Formula, Symmetry, Method, CIELAB lightness L*, a* value, Color parameter b*, C*
monoclinic Zr2Se2S, C2/c, r2SCAN meta-GGA, 60, 5, -3, 6
trigonal La2Cu7Al12, P-3, r2SCAN meta-GGA, 85, -1, 1, 1
orthorhombic MgCoAl3, Pnma, r2SCAN meta-GGA, 81, 2, -2, 2
rock-salt HoSb, -, r2SCAN+rVV10, 68, 0.00, 1, 1
MgZr7, Fm-3m, r2SCAN meta-GGA, 79, 2, 2, 3
tetragonal MgTiIr2, P4/mmm, r2SCAN meta-GGA, 79, 1, 4, 5
Sc3PS2, P-3m1, r2SCAN meta-GGA, 48, 0.00, -14, 14
cubic CaLaPt2, Fm-3m, r2SCAN meta-GGA, 78, -3, 9, 9
orthorhombic CaAuZn2Al, Imm2, r2SCAN meta-GGA, 88, -5, 13, 14
hexagonal La2Zn6Ga3, P-62m, r2SCAN meta-GGA, 81, -2, 1, 2
hexagonal ScNi3Si2, P6/mmm, r2SCAN meta-GGA, 71, 1, 0.00, 1
orthorhombic Ti6RhIr, Cmmm, r2SCAN meta-GGA, 81, -1, 9, 9
full-Heusler ScCo2Sn, -, r2SCAN meta-GGA, 74, -1, 1, 1
YScNi2, Fm-3m, r2SCAN meta-GGA, 70, 0.00, 1, 1
cubic MgAuGe, F-43m, r2SCAN meta-GGA, 68, 29, 12, 32
cubic LuNi2O4, Fd-3m, r2SCAN+U, 56, 3, 48, 48
orthorhombic Sc2NiP, Amm2, r2SCAN meta-GGA, 75, -2, 1, 2
tetragonal Na4CdTl3, P-4m2, r2SCAN meta-GGA, 86, -3, 1, 3
tetragonal MnAl, I4_1/amd, r2SCAN meta-GGA, 77, 2, 3, 4
Ni2ZnGa, P4/mmm, r2SCAN meta-GGA, 75, 2, 11, 11
ScAgIn, P63/mmc, r2SCAN meta-GGA, 75, 6, 6, 9
tetragonal Sr5AuZn4, P4/mmm, r2SCAN meta-GGA, 81, -3, 6, 7
Ca2Mg15In2, R-3m, r2SCAN meta-GGA, 93, 0.00, 0.00, 0.00
Y2IrPtSi4, Amm2, r2SCAN meta-GGA, 76, -2, 6, 7